Computed values

According to RPBE on rescaled r2SCAN geometries, interstitial F in PtAl2 (Fm-3m) (under 1 bar each of HF and H2, if no compound forms) (remark: not checked against measurements; the lowest interstitial has a host atom off its site, which may take a high barrier to reach; in the undisturbed crystal it would dissolve less, bind to vacancies more strongly and perhaps move faster) has a log₁₀ c_eq (dissolved F atoms per host atom, T = 100 °C) of -14.3, a log₁₀ c_eq (dissolved F atoms per host atom, T = 400 °C) of -9.4 and a log₁₀ c_eq (dissolved F atoms per host atom, T = 800 °C) of -7.1.